DFT results

formula	space group	case	functional	remark	result
VAu6Ag	#123	neutral point defect Au_V, 32-atom simulation cell	DFT-PBEsol	-	N(E) within ~0.4 eV of EF 0.615 states/eV per atom; spin polarisation in the vicinity of the Fermi level 14.91 %; total magnetic moment per cell 3.371 μB; largest atomic spin magnetic moment 2.467 μB
MgYAlGe2	#156	-	BEEF-vdW	-	N(E) within ~0.4 eV of EF 0.163 states/eV per atom
B2 MoW	Pm-3m	Pb substituting for Mo, 12.5% Pb	hybrid DFT (HSE06)	-	N(E) within ~0.4 eV of EF 0.391 states/eV per atom
BeAg2SnTe4	I-42m	-	DFT-PBEsol	doubtful: the average over energy may be far from the value at the Fermi level itself, and can even change the other way	N(E) within ~0.4 eV of EF 0.268 states/eV per atom